First-principles data

At the PBEsol ΔSCF on r2SCAN+rVV10 geometries level, a surface Mo atom (bonded to O, H and 10 Mo; 1.2 Å below the adsorbate-free surface's top heavy atom; one of 2 alike) beside reacted SiH3(NiPr2) (split into C6H16NSi (on O) and H (on Mo)) on O(2×1)/Mo(110) with threefold-hollow adsorption at θ_O = 0.5 (adsorbed at a surface density of 0.89 × 10¹⁴ per cm²) (remark: its lab check passed, but had no case like this; other products may be lower) shows an E$_B$(Mo 3d5/2) (E$_F$ = 0, calibrated to one experimental line) of 227.98 eV and a ΔBE(Mo 3d5/2) vs. the substrate peak of 0.09 eV.